- Li3MgO (Pm-3m): PBEsol bulk modulus K 38 GPa
- Bi2ZnK2Rb2 (#166), in the Cs2K2ZnBi2 lattice: HSE06 calculated minimum direct energy gap 0.909 eV
- Ni2PdPt2Co5 (#123): PBEsol magnetic moment 1.11 μ_B/atom
- Ir4Mn (C2/m), at 4 GPa: r2SCAN average volume per atom 13.9 Å^3/atom
- ilmenite-type NbLiO3, uniaxially strained by +2.25% along [1-100]: PBEsol (remark: doubtful) effective mass of electrons 2.34 m_0
- Mn2Pd5Sb (#139): r2SCAN (remark: not the ground state) average volume per atom 15.6 Å^3/atom
- GaAs5 (#9), at 2 GPa: optB88-vdW average volume per atom 23.7 Å^3/atom
- Al4CuAu2 (#12), at 1 GPa: PBEsol average volume per atom 16.6 Å^3/atom
- Cu2GdO4 (#88): MACE-MPA-0 (machine-learned potential) average volume per atom 11.5 Å^3/atom
- ZrCu4S4 (#121): WC calculated Eg 1.53 eV
- NbBa2O4 (#139): PBEsol average volume per atom 15.7 Å^3/atom
- NaCl-type InTe, +2% [110] uniaxial strain, lateral dimensions fixed: LDA mean density of states in a window of roughly ±0.2 eV centred on EF 0.448 states/eV per atom, average Fermi velocity 10.34 10⁵ m/s, energy difference ΔE with respect to the unstrained lattice 2.543 meV per atom, applied uniaxial stress (σ > 0 for tension) 1.469 GPa
- La2Si2O7 (#12): r2SCAN calculated Eg 5.11 eV
- BNH5Br (#36), in the BNH5Cl lattice: rev-vdW-DF2 median photon energy hν for optical transitions 9.156 eV
- ZnSr4 (#139): PET-OMAD-S (machine-learned potential) average volume per atom 41.8 Å^3/atom
- Co3RuNb2 (#166): RPA@PBEsol (remark: doubtful: it includes the strain energy of another functional's geometry) enthalpy of formation -0.11 eV/atom